{"formula": "Al4PAsSb2", "sg": "P3m1", "xc": "r2SCAN+SOC", "hole mass (harmonic mean over directions) [m_e]": 0.261}
{"formula": "SnCdS₂", "sg": "P6₃mc, #186", "xc": "r2SCAN+SOC", "hole mass (harmonic mean over directions) [m_e]": 0.992}
{"formula": "GaAlK₂Se₄", "sg": "C2, #5", "xc": "r2SCAN", "hole mass (harmonic mean over directions) [m_e]": 1.226, "shear modulus (Hill average) [GPa]": 8.72, "Young's modulus (Hill average) [GPa]": 22.28, "highest zone-centre vibration of the computed cell [cm⁻¹]": 388.4, "energy of mixing from KGaSe2 and KAlSe2 in the C2/c structure [meV/atom]": 2.529, "Poisson's ratio (Hill average)": 0.278}
{"formula": "ordered Sr₀.₇₅Ca₀.₂₅O₃", "sg": "C2, #5", "xc": "r2SCAN", "hole mass (harmonic mean over directions) [m_e]": 2.208, "energy of mixing from SrO3 and CaO3 in the Aea2 structure [meV/atom]": 1.675}
{"formula": "ordered ZnTe₀.₇₅Se₀.₂₅", "sg": "R-3m, #166", "xc": "rVV10", "hole mass (harmonic mean over directions) [m_e]": 0.424, "shear modulus (Hill average) [GPa]": 14.01, "Young's modulus (Hill average) [GPa]": 35.75, "elastic constant C11 [GPa]": 74.94, "elastic constant C12 [GPa]": 24.92, "elastic constant C13 [GPa]": 10.42}
{"formula": "Ba₄LiB₃N₆", "sg": "Im-3m, #229", "xc": "r2SCAN", "hole mass (harmonic mean over directions) [m_e]": 0.889}
{"formula": "Bi₃TaLi₁₂O₁₆", "sg": "R3m, #160", "xc": "r2SCAN", "remark": "doubtful", "hole mass (harmonic mean over directions) [m_e]": 2.757}
{"formula": "CdMg2S2Se", "sg": "Cm", "xc": "GLLB-SC", "hole mass (harmonic mean over directions) [m_e]": 0.516}
{"formula": "Ga₂SiS", "sg": "I-42d, #122", "xc": "r2SCAN", "remark": "doubtful", "hole mass (harmonic mean over directions) [m_e]": 0.607}
{"formula": "Pt₂MoS₅Te", "sg": "Cm, #8", "xc": "r2SCAN+rVV10", "hole mass (harmonic mean over directions) [m_e]": 0.817}
{"formula": "PdCs₂Te₂", "sg": "Immm, #71", "xc": "rMS-RPBEl", "hole mass (harmonic mean over directions) [m_e]": 0.790}
{"formula": "Ti3Pt2NiGe3", "sg": "P3m1", "xc": "PBEsol", "hole mass (harmonic mean over directions) [m_e]": 0.828, "shear modulus (Hill average) [GPa]": 69.45, "Young's modulus (Hill average) [GPa]": 182.5, "elastic constant C11 [GPa]": 262.1, "elastic constant C12 [GPa]": 118.3}
{"formula": "GaAl₃Ag₄Se₈", "sg": "P1, #1", "xc": "r2SCAN+SOC", "hole mass (harmonic mean over directions) [m_e]": 0.428}
{"formula": "Li4H16AsP3C4O12", "sg": "P1", "xc": "r2SCAN+D3(BJ)", "remark": "doubtful", "hole mass (harmonic mean over directions) [m_e]": 7.227}
{"formula": "tin sesquiselenide", "sg": "Pnma, #62", "xc": "LDA", "remark": "doubtful: the gap is so narrow that the bands may be inverted", "hole mass (harmonic mean over directions) [m_e]": 0.562}
{"formula": "K2Cu2SiC3", "sg": "I4mm", "xc": "MS2", "hole mass (harmonic mean over directions) [m_e]": 1.042}